DFT results

crystal	symmetry	case	theory	remark	result
Y2ScInN4	P2/m	-	DFT (PBE)	-	hole mass (harmonic mean over directions) 0.417 m_e
AlGaMgSe₄	I4̄, tetragonal	at 2 GPa	AM05	-	hole mass (harmonic mean over directions) 0.819 m_e
GaAl2B3N6	Cm	-0.75% uniaxial strain along [010]	vdW-DF-C09	doubtful	hole mass (harmonic mean over directions) 0.785 m_e
tetragonal lead titanium oxide	-	-	DFT (PBEsol)	-	hole mass (harmonic mean over directions) 0.469 m_e
Mo₂S₅Se₃W₂	Cm, monoclinic	+4.5% shear strain between [001] and [010]	PBE+D3(BJ)	-	hole mass (harmonic mean over directions) 0.763 m_e; energy relative to the unstrained cell 10.01 meV/atom; shear stress 3.879 GPa
Ga4SiO8	C2/m	at 1.5 GPa	r2SCAN meta-GGA	doubtful	hole mass (harmonic mean over directions) 4.386 m_e
AlBiFe₂O₆	R3, rhombohedral	-	DFT-LDA	-	hole mass (harmonic mean over directions) 1.741 m_e; largest spin moment on one atom 3.567 μB
SrAl2TiO6	P4/mmm	-	DFT (PBEsol)	-	hole mass (harmonic mean over directions) 0.616 m_e